First-principles data

monoclinic Ga<sub>2</sub>Ge<sub>2</sub>O<sub>7</sub> in C2/c
functional: LDA
m<sub>e</sub>*: 0.28 m_0

rhombohedral ordered AlP<sub>0.6</sub>As<sub>0.4</sub> in R3m, (11-20)-oriented surface, d<sub>slab</sub> = 7.9 Å
functional: PBE
avg. NN distance r<sub>NN</sub>: 2.371 Å
slab thickness between the outermost nuclei: 6.628 Å
separation of the closest pair of atoms: 2.334 Å

Ba2LaTaO6 in Pm, neutral La-on-Ba antisite, 30-atom cell
functional: r²SCAN
mean outward relaxation of the nearest neighbours around the defect: -0.155 Å
maximum host-atom displacement Δr<sub>max</sub>: 0.730 Å

MgCdTe2 in P3m1, neutral Mg vacancy, 36-atom cell
functional: LDA
calculated width of the largest electronic gap close to E<sub>F</sub>: 1.227 eV
calculated HOMO-LUMO gap: 0.000 eV

trigonal CdHgSeTe in P3m1
functional: PBEsol
unit-cell parameter a: 4.462 Å
cell parameter along the c axis: 7.304 Å

trigonal Au<sub>2</sub>Ag in P-3m1, (0001)-oriented surface, d<sub>slab</sub> = 21.1 Å
functional: r²SCAN
E<sub>vac</sub> − E<sub>F</sub>: 5.0 eV

shandite-type Ni<sub>3</sub>Sn<sub>2</sub>S<sub>2</sub>, neutral Sn antisite on the S site (Sn<sub>S</sub>), pure-element reservoirs, 28-atom supercell
functional: MACE-MPA-0 (machine-learned potential)
E<sub>f</sub>: 1.6 eV

ordered GaTe<sub>0.5</sub>Se<sub>0.5</sub>, Cd substituting for Ga (Cd<sub>Ga</sub>) (next to 1 Ga and 3 Te) in a sheet, with 5.56% cadmium
functional: r²SCAN
out-of-plane distance between the outermost atoms: 5.188 Å
mean distance between the dopant and its 4 nearest neighbours: 2.753 Å
relative variation of the area per atom: -1.009 %